DFT results

β-Si3N4(0001) (6.0 NH2/nm², 6.0 NH/nm²), surface N atom (bonded to 3 Si, and to Ru of the adsorbate; 1.1 Å below the adsorbate-free surface's top heavy atom) beside the adsorbed product of the step N-H* + RuCp2 → N-Ru(C5H5)* + CpH, surface concentration Γ = 0.67 nm⁻² by r²SCAN on r²SCAN+rVV10 geometries (remark: the product may have lower forms) → initial-state Bader charge of N (no core hole) -2.24 e, Bader charge of N with the core hole (hole charge included) -1.71 e